Calculated properties

Formula	Space group	Method	Remark	Computed band gap [eV]
Al4Se5S	P1	PBE0	-	3.6
Pt4AsP6N	P1	WC	doubtful: the gap is so narrow that the bands may be crossed or inverted	0.0